Q: What does LDA (VASP, on a learned potential's structure, mesh ang: 32) give for the Σ7(123) grain boundary of Mo with one S atom added in cavity no. 1?
A: The segregation energy per defect is -2.53 eV and the boundary energy is -0.14 J/m².

Task: estimate the r2SCAN (our DFT code, four layers) result for oxygen on Pd(111) at -2.7% strain.
Answer: O adsorption energy at 1/4 ML -1.36 eV and change in work function at 1/4 ML 0.52 eV

Q: What does r²SCAN give for interstitial B in the amorphous film of an a-Ti₀.₃₃(Si,Ge)0.67/Si₀.₅Ge₀.₅ contact (site 2, coordinated by 1 Ti, sample 4)?
A: The volume added by the dopant is 1.29 Å³, the energy left once the dopant is taken out is 0.0018 eV and the volume change left once the dopant is taken out, in size is 0.083 Å³.

Task: estimate the r2SCAN (VASP, on a learned potential's structure) result for Si diffusion via the O–Si⁴⁺–O path around site 8 of a rough SiO₂/Si(001) interface (∠Si–O–Si = 128° and 133°, strain ε = -1.2%).
Answer: formation energy relative to the atom in crystalline Si 2.79 eV

Task: estimate the r2SCAN (VASP, on a learned potential's structure, spin orbit: False) result for the antimony jump along Si(IV)-O-Si(IV) in amorphous SiO₂ model A (across bridge 2, Si-O-Si bond angle of 123°).
Answer: formation energy relative to the atom in crystalline Si 3.40 eV

Task: estimate the r2SCAN (CP2K, relaxed, cutoff ry: 1600, force limit: 0.015) result for S hopping along Si⁴⁺-O-Al(for Si⁴⁺) in amorphous SiO2, model C (across 1: Si-O-Si 109°) at -2.1% strain with charge -1.
Answer: energy change in the hop 0.170 eV

Task: estimate the LDA (CP2K, unrelaxed, basis: double-ζ polarised, mesh ang: 24, reach ang: 12, transmission mesh ang: 130) result for a Σ9(114) grain boundary in Mo, second form.
Answer: specific resistance 1.006 fΩ m²

Task: estimate the r2SCAN (VASP, four layers) result for O/Al(111) (ε = +3%).
Answer: O adsorption energy at 1/4 ML -4.68 eV and change in work function at 1/4 ML -0.10 eV